Calculated properties

iron tin germanide (Fe$_{3}$Sn$_{2}$Ge) [P6/mmm, #191] | r2SCAN | states at the Fermi level per eV per atom of its element (Fe 3d): 0.48 | states at the Fermi level per eV per atom of its element (Sn 5s): 0.075 | states at the Fermi level per eV per atom of its element (Sn 5p): 0.20 | states at the Fermi level per eV per atom of its element (Ge 4s): 0.022 | states at the Fermi level per eV per atom of its element (Ge 4p): 0.52
Sc2Mg5Zr [Amm2] | r2SCAN | states at the Fermi level per eV per atom of its element (Sc 3d): 1.01 | states at the Fermi level per eV per atom of its element (Zr 4d): 1.19